Calculations on GaN:Sr,Zr (4.17 and 4.17 cat%, respectively), layered hexagonal structure with the layers fixed flat (stress-free, one quasi-random Ga44Sr2Zr2N48 cell) with r2SCAN+rVV10 yield a mean Bader charge of Ga of 1.69 e, a mean Bader charge of Sr of 1.41 e, a mean Bader charge of Zr of 2.35 e and a mean Bader charge of N of -1.70 e.